Computed values

transition-state theory on rev-vdW-DF2//r2SCAN+rVV10 (no better than guessing on published processes) run on adsorbate-free TiN(100) paired with non-crystalline HfO2 bearing 6.7 OH per square nanometre, initial uptake of (cyclopentadienyl)tris(dimethylamido)zirconium with no inhibitor, precursor pressure of 10 Pa (remark: this method missed its lab check on sticking probabilities; first steps on ideal surfaces, not a film's selectivity; one patch of a glass that a learned potential made; the limits are for a further step that takes 1 s or no time; this approach missed its lab check on selectivity; uptake on HfO2 may be too high; uptake on TiN(100) may be too high) finished: lower limit of log10 of the uptake rate on TiN(100) over that on HfO2 (350 °C) = -3.5, upper limit of log10 of the uptake rate on TiN(100) over that on HfO2 (350 °C) = -2.5